Crystal	Case	Theory	Remark	Shortest projectile–atom distance in the 85 fs snapshot [Å]	Shortest projectile–atom distance in the 125.5 fs snapshot [Å]	Shortest projectile–atom distance in the 184.7 fs snapshot [Å]	Shortest projectile–atom distance in the 263.8 fs snapshot [Å]	Shortest projectile–atom distance in the 304.3 fs snapshot [Å]	Shortest projectile–atom distance in the 385.3 fs snapshot [Å]
amorphous SiO2 slab bearing 1.4 free OH groups per square nanometer	one impact of a neutral 5 eV F atom, incident along the normal, aimed at a point 0.1 Å from the highest Si atom, on a line that passes 1.28 Å from O at the top and 1.96 Å from H 0.1 Å above the top, slab at 0 K, depths below the host's highest atom, negative above it	r²SCAN molecular dynamics	one trajectory, not a mean; a learned potential made the glass	1.49	1.61	1.57	1.50	1.49	1.59